| formula | symmetry | functional | calculated band gap [eV] | expt. |
|---|---|---|---|---|
| CuGa3Sc2 | Pmm2 | AM05 | 0.0 | - |
| Ge2LaPt2 | I4/mmm | HSE | 0.0 | Ge2LaPt2 (P21/c): band gap 0 eV (a metal, no gap) |